Calculated properties

Task: estimate the r²SCAN result for GeZr2 (I4/mmm).
Answer: electrons per atom (filled shells, Zr 4d) 3.1, band centre from the Fermi level (filled shells, Zr 4d) -1.68 eV, electrons per atom (filled shells, Ge 4s) 1.3, band centre from the Fermi level (filled shells, Ge 4s) -8.77 eV, electrons per atom (filled shells, Ge 4p) 3.1 and band centre from the Fermi level (filled shells, Ge 4p) -2.65 eV